DFT results

intermetallic Y₈NiPd₂ [C2/m, no. 12] by r²SCAN → elastic stiffness C46 3.1 GPa
intermetallic YTiNi [P4/nmm, no. 129] by r²SCAN → compression modulus 94 GPa
francium thallium iron oxide (Fr₂TlFeO₄) [I-4, no. 82] by r2SCAN+U → average net Bader charge per Fr atom 0.85 e, average net Bader charge per Tl atom 1.42 e, average net Bader charge per Fe atom 1.79 e, average net Bader charge per O atom -1.23 e
potassium lithium tin sulfide (KLiSnS₂) [C2/m, no. 12] by r2SCAN+rVV10 shifted to the HSE06 gap → long-wavelength refractive index 2.21, electronic dielectric constant 4.88, index of refraction n for 589 nm light 2.37, long-wavelength birefringence 0.125, optical birefringence at 589 nm 0.140, photon energy at which the direct absorption coefficient reaches 1 μm⁻¹ 2.55 eV
cadmium nickel fluoride (CdNi₂F₆) [P4₂/mnm, no. 136] by r2SCAN+U → V/N 12.4 Å3/atom
intermetallic Cu₄In [I4/m, no. 87] by r²SCAN → ratio of absorption cross-section to particle volume for a small sphere suspended in water at wavelengths of 400 to 700 nm 25 μm²/μm³, ratio of absorption cross-section to particle volume for a small sphere suspended in water at wavelengths of 700 to 1350 nm 0.61 μm²/μm³
intermetallic ZrRh₂Pt [P4/mmm, no. 123] by r²SCAN → reflectance at 450 nm 57 %, reflectance at 550 nm 51 %, reflectance at 633 nm 46 %, reflectance at 650 nm 48 %
intermetallic Y₃Cu₄Ga₄ [Immm, no. 71] by r²SCAN → real part ε1 of the complex permittivity for 633 nm light -3.1, imaginary part of the dielectric function at 633 nm 12